Calculated properties

compound	symmetry	case	method	remark	result
substitutional La on an Hf site near the amorphous HfO2/amorphous InGaZn4O7 interface	-	0.8 Å into the amorphous HfO2 from interface 1, at a site bonded to 5 O, Fermi level at the VBM of amorphous InGaZn4O7, against double hcp La and hcp Hf	r2SCAN	one site in one model; not checked against measurements	defect formation energy in charge state +1 1.79 eV; defect formation energy in charge state 0 2.96 eV; defect formation energy in charge state -1 3.40 eV
ZnSe (zinc monoselenide)	#216	in tension along [110], other stresses relaxed	RPBE	-	true stress at 1% elongation 0.69 GPa; true stress at 2.5% elongation 1.65 GPa; true stress at 5% elongation 3.12 GPa; true stress at 7.5% elongation 4.36 GPa; true stress at 10% elongation 5.42 GPa; true stress at 12.5% elongation 6.24 GPa
CoCl2* dissociation to CoCl* and Cl* on the Co/Si-terminated CoSi(100) surface at a preadsorbed H coverage of 15.4 nm⁻²	-	1.17 nm² cell	r2SCAN+rVV10//rev-vdW-DF2	this method puts whole depositions too far uphill; the energy of spin polarization is rev-vdW-DF2's; the program warned about an electronic state; the slab's lower magnetic state isn't used; may be off by tenths of an eV, from the treatment of spin	reaction energy with each species adsorbed separately 0.35 eV
vacant Ge site near the boundary between SiO2 and a Ge(001) substrate	-	0.8 Å into the Ge from interface 1, at a site bonded to 2 Ge + 2 O	HSE06	one site in one model; the carrier is trapped on other atoms nearby	net spin magnetic moment in charge state -1 1 Bohr magnetons; shortest O–Ge separation across the vacancy, charge state -1 1.79 Å; largest local magnetic moment by Hirshfeld analysis, on Ge, charge state -1 0.45 Bohr magnetons
pristine m-HfO2(001)	-	ordered monolayer of the sulfonic acid C10H5F17O3S (R-SO3H → RSO3* + H*, R = 1H,1H,2H,2H-perfluorodecyl, H* on a surface anion)	rev-vdW-DF2	not checked against measurements; the surface may rebuild to a lower form; a small difference, which magnifies errors; at one density or more, includes a rearrangement of the surface	reaction energy per additional molecule as coverage goes from 1.90 to 2.53 nm⁻² (negative if favourable) -3.2 eV; reaction energy per additional molecule as coverage goes from 2.53 to 3.79 nm⁻² (negative if favourable) -3.4 eV
sinoite (disilicon dinitride oxide)	-	vacancy–C defect pair (V_O–C_N), in its lowest form at each charge	HSE06	not checked against measurements	charge-state -1 relaxation volume, Fermi level pinned to the valence band edge -1.3 Å^3; V_rel (q = -1, EF = CBM) -10.6 Å^3; slope of defect formation energy vs. (001) biaxial tensile strain, charge state -1, Fermi level at VBM 123 meV/%; first derivative of the defect formation energy with respect to tensile strain, [100] uniaxial stress, q = -1, Fermi level pinned at the top of the valence band 128 meV/%
adsorbate-free W (110) facet	-	O atom (bonded to S) of intact adsorbed MeSO3H, coverage 0.88 per nm²	RPBE ΔSCF on r2SCAN+rVV10 geometries	its lab check passed, but had no case like this; at best metastable, as a reacted form is lower; a charge-transfer final state, so the main line may lie higher	EB(O 1s) (EF = 0, calibrated to one experimental line) 532.51 eV
third intermediate in the aqueous cleavage of the Si-O bond of Si(OH)3-OGa(OH)2(H2O) (a cluster model of a silicate of Ga) by HF with H3O⁺	-	3 further explicit waters, etchant at 1 mol/L, its parts already together, associative path; at this point: adduct	ωB97M-V/SMD//B3LYP-D4	-	WBI(Si–O_leaving) 0.60
delta-ZnCl2 (100)	-	reaction Zn(OH)* + Cl* + H2O(g) → Zn(OH)2* + HCl(g) at a top Zn atom (originally bonded to 4 Cl), 1.82 nm² cell	r2SCAN+rVV10	not checked against measurements; a state may be metastable	ΔE of ligand uptake 0.46 eV
initially bare Al(110), then modified (added F: 6.7 per nm²)	-	recoil ejection of F from the surface, kick along the outward normal to the F atom, which has 1 F-Al bond to the surface and is outermost, 0.90 nm² cell at 0 K, one trajectory after a recoil of 8.173 eV	r2SCAN molecular dynamics	-	normal component of the F kinetic energy after 6.17 fs 6.31 eV; normal component of the F kinetic energy after 13.52 fs 4.14 eV; normal component of the F kinetic energy after 21.04 fs 2.77 eV; normal component of the F kinetic energy after 32.37 fs 1.73 eV; normal component of the F kinetic energy after 46.26 fs 1.26 eV; normal component of the F kinetic energy after 59.25 fs 1.09 eV
dissociation of adsorbed cyclo[CH(SiI3)CHCHCHCH] into cyclo[CH(SiI2)CHCHCHCH]* and I* on Co/Si-terminated CoSi2(110)	-	-	harmonic transition-state theory on rev-vdW-DF2	this method missed its lab check on barriers; DFT didn't follow the whole path	log10 of the rate constant of the forward reaction in s⁻¹ at 200 °C 8.1; log10 of the rate constant of the forward reaction in s⁻¹ at 300 °C 9.0; log10 of the rate constant of the forward reaction in s⁻¹ at 400 °C 9.6; log10 kb (s⁻¹ per site, unit coverages) at 300 °C -3.8; log10 of the probability of reaction per surface impingement from the gas at 300 °C 0.0
gaseous Zr(NMe2)3(SMe)	-	name: tris(dimethylamido)(methanethiolato)zirconium	ωB97M-V without VV10//ωB97X-D3(BJ)	-	electric dipole moment 2.56 D
zinc-blende aluminium arsenide	-	Al monovacancy, net spin 3 μB at charge 0 and 2 μB at charge -1	HSE06	the spin is unsure; such values missed their lab check	PL band width W(0 K) for hole capture by the -1 state 0.15 eV
polar orthorhombic (Pca21) ZrO2 with Al on 6.25% of the cation sites and W on 3.12% of the cation sites	-	stress-free, one quasi-random Zr29Al2WO64 cell, uniform polarization reversal through the tetragonal structure	r2SCAN	not checked against measurements; the tetragonal structure is distorted	ferroelectric switching barrier 24.7 meV per formula unit; total energy change on polarization reversal with the dopant configuration frozen 14.2 meV per formula unit; Ps along c (ΔP/2) 40.8 μC cm⁻²
alpha-quartz silicon(IV) oxide	#154	S–C defect pair (S_O–C_Si), in its lowest form at each charge	r2SCAN	the supercell may bias an open shell's anisotropy; not checked against measurements	min eig(Pij), elastic dipole tensor, q = +1, EF − E_VBM = 0 (positive for expansion) -7.9 eV; intermediate principal value of the elastic dipole tensor (positive = expansive) for charge state +1, Fermi level at the VBM -4.5 eV; P1 in the +1 charge state for EF = Ev (elastic dipole principal values ordered P1 ≥ P2 ≥ P3, positive for dilatation of the crystal) 12.7 eV
substitutional N on an O site near the amorphous SiO2/amorphous InGaZnO4 interface	-	2.5 Å into the amorphous InGaZnO4 from interface 1, at a site bonded to 1 Ga + 1 In + 1 Zn	HSE06	one site in one model; the glass itself may hold the carrier; includes a wider rearrangement of the stack; not converged with the cell's size; this method missed its lab check	(+2/-1) charge transition level above the VBM of amorphous InGaZnO4 1.88 eV; E_CBM(a-InGaZnO4) − ε(+2/-1) 0.74 eV; (+2/-1) charge transition level above the VBM of amorphous SiO2 2.25 eV; E_CBM(a-SiO2) − ε(+2/-1) 5.22 eV
solid Cr(CH2tBu)4 (CH2tBu has SMILES CC(C)(C)[CH2-])	-	molecular crystal, space group Pbca, 8 formula units per primitive cell, an ordered model of a disordered crystal	PBE0-D4//rev-vdW-DF2	the same calculation in rev-vdW-DF2 missed its lab check on differences between like compounds	static sublimation energy without vibrational contributions 89.6 kJ mol⁻¹; approximate solid-to-gas enthalpy change at 298 K (static energy change − 2RT) 84.6 kJ mol⁻¹; D4 vdW part of the vibrationless sublimation energy 112.6 kJ mol⁻¹
Al(CH3)2* on Al-terminated θ-CuAl2(001) with 2.2 hfac/nm²	-	1.83 nm² cell, hfac: hexafluoroacetylacetonate	RPBE//rev-vdW-DF2	the same calculation in rev-vdW-DF2 missed its lab check on clean surfaces; the layer rearranges into a lower form than its reference; the layer has a lower arrangement that the search missed; the search may have missed a lower arrangement of the layer	E_form (ref. Al(s), CH4(g), H2(g)) 1.87 eV
bare (110) surface of GaSb	-	etch step CH3Cl(g) → CH3 (on 1 Sb) + Cl (on 1 Ga) (CH3Cl breaking its C-Cl bond), 1.58 nm² cell	HSE06-D3(BJ)//r2SCAN+rVV10	not checked against measurements	reactant adsorption energy (negative if bound) -0.55 eV; energy of reaction (infinitely separated reactants to product) -1.50 eV
gaseous SnFBr3	-	name: tribromofluorotin	G0W0@ωB97X-D3(BJ)//ωB97X-D3(BJ)	-	EB of occupied level 1 (numbered from the HOMO, degenerate levels grouped) 11.5 eV
bilayer of PtSSe (Se-Pt-S from the bottom) on H-MoTe2 in AbA CaB stacking	-	sites lettered from the bottom, anions in capitals, strained to a common lattice	optB86b-vdW	not checked against measurements; sensitive to the choice of valence shells	energy with respect to AbA BcA stacking 2.78 meV per unit cell; interlayer separation measured between the facing planes of atoms 3.225 Å
zinc-blende gallium monophosphide	-	Bi-for-Ga substitution, with the pure elements as reservoirs	rev-vdW-DF2 with HSE06 band edges	not checked against measurements	defect formation energy E^f for a mid-gap Fermi level 2.94 eV; defect charge state q (EF at midgap) 0.00 e
gas-phase dissociation Te(OH)(OtBu)⁻ → Te(OtBu)⁻ + OH	-	-	ωB97M-V//ωB97X-D3(BJ)	not checked against measurements	0 K dissociation energy 2.06 eV
5-coordinated surface site of ScF3 (100)	-	reaction Sc* + F* + NH3(g) → Sc(NH2)* + HF(g) at a top Sc atom (originally bonded to 5 F), 1.62 nm² cell	ωB97M-V//r2SCAN+rVV10	not checked against measurements; includes a rearrangement of the surface	ΔE of ligand uptake 0.91 eV
antiferrodistortive strontium titanium trioxide	-	Cd-for-Ti substitution, charge -2, atom: Sr with 12 O at 2.59 to 2.98 Å, 3.4 Å from the defect	r2SCAN	-	ground-state Bader charge of Sr 1.62 e; shift in the QTAIM atomic charge of Sr from its value in the defect-free crystal -0.01 e
adsorbate-free Mo (110) facet	-	surface Mo atom (bonded to H and 10 Mo, and to Si of the adsorbate; level with the adsorbate-free surface's top heavy atom; one of 2 alike) beside intact adsorbed SiH3, coverage 0.89 per nm²	r2SCAN+rVV10	at best metastable, as a reacted form is lower	bonded Mo–H distance 1.84 Å; length of the shortest molybdenum–molybdenum bond 2.71 Å; d_max(Mo–Mo) 3.16 Å; Mo–Si bond length to the adsorbate 2.52 Å
alpha-aluminum(III) oxide	-	Cl–Cl defect pair (Cl_O–Cl_O), charge +1, spin 1/2, about C1 symmetry	r2SCAN on HSE06 geometries	this charge is never the stable one	integrated spin density summed over all Al sites 0.56 electrons; integrated spin density summed over all Cl sites 0.00 electrons; integrated spin density summed over all O sites 0.44 electrons
Al(CH3)3* → Al(CH3)2* + CH3* over CoAl(110) terminated by Al and Co, CH2CHCH2 precoverage 3.3 nm⁻²	-	0.91 nm² cell	harmonic transition-state theory on r2SCAN+rVV10//rev-vdW-DF2	the same calculation in rev-vdW-DF2 missed its lab check on clean surfaces' barriers; only an estimate, as no saddle converged; the slab's lower magnetic state isn't used; DFT didn't follow the whole path	log10 of the rate constant of the forward reaction in s⁻¹ at 200 °C 6.2; log10 of the rate constant of the forward reaction in s⁻¹ at 300 °C 7.2; log10 of the rate constant of the forward reaction in s⁻¹ at 400 °C 8.0; log10 kb (s⁻¹ per site, unit coverages) at 300 °C -3.2; log10 of the reactive sticking coefficient at 300 °C, neglecting site blocking by the layer -2.4
BN (boron nitride)	#216	S–C defect pair (S_N–C_B), charge +1, spin 1/2, about C3v symmetry, nucleus: N with 4 B at 1.54 to 1.56 Å, 3.68 Å from the atom with the most spin, mean of 3 alike	HSE06	-	p contribution to the site's PAW-sphere spin magnetisation 0.003 electrons
hydrogenated amorphous silicon carbide (SiC:H) with 42% H (modelled as Si40C44H60)	-	reaction Si-Si + H2S → Si-SH + H-Si of one molecule with one Si-Si bond, mean over 3 typical bonds	r2SCAN+rVV10	barely checked against measurements; the glass is a bond-switching model; probably about 0.2 eV too low, to judge by coupled cluster on molecules; many such bonds gave no path	TS energy (relative to the isolated molecule and bare glass) 2.69 eV; ΔE‡ relative to the molecule's lowest minimum beside the bond 1.79 eV
second transition state in the aqueous oxidation of the Si-Si bond of SiHF-Si on an edge of a ten-atom cage cut from silicon and capped with H, as on a (100) face (a cluster model of silicon) by H2SO5	-	3 further explicit waters, etchant at 1 mol/L, its parts already together, multistep oxidation; at this point: Si-O forms, Si-Si breaks, O-O breaks and H transfer	B3LYP-D4/C-PCM	-	Si–Si(leaving group) distance 2.424 Å; magnitude of the unstable-mode frequency 397 cm⁻¹
a-InZnO (In:Zn = 5:1)	-	O atom (bonded to 4 In; 2.97 Å from the defect) at an O vacancy holding two H (charge 0; as two H on metals; the missing O was bonded to 3 In; nearest metals In at 1.8 Å, In at 2.2 Å, In at 2.3 Å, In at 3.1 Å and In at 3.3 Å)	HSE06 on r2SCAN geometries	such values missed their lab check; a learned potential made the glass; includes a lasting rearrangement of the glass	¹⁷O quadrupolar coupling constant C_Q -3.20 MHz